First-principles data

According to HSE06 on r²SCAN geometries, a Zn atom (neighbours O at 1.89, 2.00 and 2.02 Å; H at 1.65 Å; nearest metal Zn at 2.90 Å; 1.65 Å from the defect) at an O vacancy holding one H (charge +1; as H on metal; the missing O was bonded to 1 In, 1 Ga and 2 Zn; nearest metals Zn at 1.9 Å, Zn at 2.0 Å, Ga at 2.4 Å, In at 2.4 Å and Zn at 2.9 Å) in a-In–Ga–Zn–O with cation ratio In:Ga:Zn = 1:3:6 (remark: such values missed their lab check; a learned potential made the glass) has a ⁶⁷Zn quadrupolar coupling constant C_Q of 18.4 MHz and a quadrupolar asymmetry parameter η_Q of 0.75.
At the DFT-HSE06 level, K on the Hf site (KHf) in hafnon (HfSiO4) (using elemental reference phases for the atomic chemical potentials) (remark: a hybrid suits this metal reservoir poorly; not checked against measurements) shows a formation energy (E_F = E_g/2) of 9.36 eV, a q minimizing the formation energy E_f(q) at E_F = E_g/2 above the VBM of -3 e, a formation energy at the VBM for charge state -1 of 17.32 eV, a formation energy at the VBM for charge state -2 of 18.64 eV and a formation energy at the VBM for charge state -3 of 20.22 eV.